Simulation summary

Calculations on the band of the wag of CH2 bonded to C and N (mixed with the umbrella of CH3 bonded to C; twist of CH2 bonded to C and N; one mode per cell) at the reacting site after the step O-H* + (O)2Hf(NEtMe)2* → (O)3Hf(NEtMe)* + HNEtMe (earlier: Hf(NEtMe)4 binds at O-H and loses NEtMe as HNEtMe, then the grafted group loses NEtMe as HNEtMe to another O-H) on amorphous SiO2 with 4.1 OH per nm² (1.5 nm² cell) with PBEsol (remark: not checked against measurements; one small patch, and a learned potential made the glass; the product may have lower forms; rough, from few k-points) yield an IR intensity per cell summed over both in-plane directions of 1.6 km/mol.